Simulation summary

At the r2SCAN level, Sc<sub>4</sub>SbN<sub>3</sub> (P6<sub>3</sub>/mmc, No. 194) (at a temperature of 600 K) shows a median heat-carrier speed in the least thermally conductive direction of 4.2 km/s and a κ-weighted median phonon lifetime for transport along the least conductive direction of 18 ps.
At the r2SCAN+rVV10 level, MgAsS<sub>3</sub> (C2/m, No. 12) (at a temperature of 300 K) shows a median heat-carrier speed in the least thermally conductive direction of 1.8 km/s and a κ-weighted median phonon lifetime for transport along the least conductive direction of 52 ps.
At the r2SCAN level, MgB2C2 (Pnnm) (at 600 K) shows a κ-weighted median phonon group velocity for transport along the most conductive direction of 7.1 km/s and a median lifetime of the phonons responsible for heat conduction along the easiest heat-flow direction of 1.0 ps.
At the r2SCAN+rVV10 level, 2H-MoS<sub>2</sub> (P6<sub>3</sub>/mmc, No. 194) (at a temperature of 300 K) shows a median heat-carrier speed in the least thermally conductive direction of 1.7 km/s and a κ-weighted median phonon lifetime for transport along the least conductive direction of 110 ps.
At the r2SCAN+rVV10 level, RbNbOBr<sub>4</sub> (C2, No. 5) (at a temperature of 300 K) shows a median heat-carrier speed in the least thermally conductive direction of 1.0 km/s and a κ-weighted median phonon lifetime for transport along the least conductive direction of 8.3 ps.
According to r2SCAN, LaOBr (P4/nmm) (at 300 K) has a κ-weighted median phonon group velocity for transport along the most conductive direction of 2.0 km/s and a median lifetime of the phonons responsible for heat conduction along the easiest heat-flow direction of 8.2 ps.
According to r2SCAN, SrWN<sub>3</sub> (C2/m, No. 12) (at a temperature of 300 K) has a median heat-carrier speed in the least thermally conductive direction of 1.7 km/s and a κ-weighted median phonon lifetime for transport along the least conductive direction of 14 ps.
According to r2SCAN+rVV10, RbZrS<sub>2</sub>F (P2<sub>1</sub>/m, No. 11) (at a temperature of 300 K) has a median heat-carrier speed in the least thermally conductive direction of 1.4 km/s and a κ-weighted median phonon lifetime for transport along the least conductive direction of 6.5 ps.
According to r2SCAN+rVV10, CsYZnSe<sub>3</sub> (Cmcm, No. 63) (at a temperature of 300 K) has a median heat-carrier speed in the least thermally conductive direction of 1.1 km/s and a κ-weighted median phonon lifetime for transport along the least conductive direction of 14 ps.
At the r2SCAN level, Ba<sub>2</sub>Nb<sub>2</sub>O<sub>7</sub> (Cmc2<sub>1</sub>, No. 36) (at a temperature of 600 K) shows a median heat-carrier speed in the least thermally conductive direction of 2.9 km/s and a κ-weighted median phonon lifetime for transport along the least conductive direction of 21 ps.
According to r2SCAN+rVV10, ordered Cs<sub>0.5</sub>K<sub>0.5</sub>CaSb (P4mm, No. 99) (at a temperature of 300 K) has a κ-weighted median phonon group velocity for transport along the most conductive direction of 1.3 km/s and a median lifetime of the phonons responsible for heat conduction along the easiest heat-flow direction of 4.8 ps.
According to r2SCAN, PrBi2O4Cl (P4/mmm) (at 300 K) has a κ-weighted median phonon group velocity for transport along the most conductive direction of 1.9 km/s and a median lifetime of the phonons responsible for heat conduction along the easiest heat-flow direction of 11 ps.